{"formula": "the gas-phase ligand exchange HfCl4 + AlI3 → HfCl3I + AlClI2", "xc": "collision-limit rate theory on r2SCAN-D4//ωB97X-D3(BJ)", "remark": "not checked against measurements; no saddle was found, and the real rate may be far lower", "log10 of an upper bound on the rate constant in cm³ molecule⁻¹ s⁻¹ (100 °C, high-pressure limit)": -10.0, "log10 of an upper bound on the rate constant in cm³ molecule⁻¹ s⁻¹ (200 °C, high-pressure limit)": -9.9, "log10 of an upper bound on the rate constant in cm³ molecule⁻¹ s⁻¹ (300 °C, high-pressure limit)": -9.8, "log10 of an upper bound on the rate constant in cm³ molecule⁻¹ s⁻¹ (400 °C, high-pressure limit)": -9.8}
{"formula": "the gas-phase protolysis AlF3 + (CH3)2NNH2 → Al(CH3N(CH3)NH)F2 + HF", "xc": "collision-limit rate theory on CCSD(T)//ωB97X-D3(BJ)", "remark": "the same calculation in ωB97M-V missed its lab check on rates; no saddle was found, and the real rate may be far lower; the pair may be trapped as a complex", "log10 of an upper bound on the rate constant in cm³ molecule⁻¹ s⁻¹ (100 °C, high-pressure limit)": -18.0, "log10 of an upper bound on the rate constant in cm³ molecule⁻¹ s⁻¹ (200 °C, high-pressure limit)": -16.3, "log10 of an upper bound on the rate constant in cm³ molecule⁻¹ s⁻¹ (300 °C, high-pressure limit)": -15.2, "log10 of an upper bound on the rate constant in cm³ molecule⁻¹ s⁻¹ (400 °C, high-pressure limit)": -14.4}